DFT results

Within HSE06+BSE, orthorhombic yttrium tantalate [No. 36] (+3% uniaxial strain along [001], other dimensions held) is found to have a binding energy of the lowest direct exciton of 0.509 eV, an energy of the lowest bright exciton of 4.792 eV and a refractive index at 589 nm with excitons of 2.199.
rhombohedral CaSrO2 [No. 166] (+2% biaxial strain in the (0001) plane) was studied in HSE06+BSE, where its binding energy of the lowest direct exciton equals 0.476 eV, its energy of the lowest bright exciton equals 4.678 eV and its refractive index at 589 nm with excitons equals 2.032.
Within HSE06+BSE, NaLa2TaO6 [P21/c] (+2.4% biaxial strain in the (100) plane) (remark: doubtful) is found to have a binding energy of the lowest direct exciton of 0.956 eV, an energy of the lowest bright exciton of 4.858 eV and a refractive index at 589 nm with excitons of 2.131.
Within HSE06+BSE, triclinic C4H5IN2O [No. 2] (at 8 GPa) is found to have a binding energy of the lowest direct exciton of 0.760 eV, an energy of the lowest bright exciton of 3.557 eV and a refractive index at 589 nm with excitons of 2.150.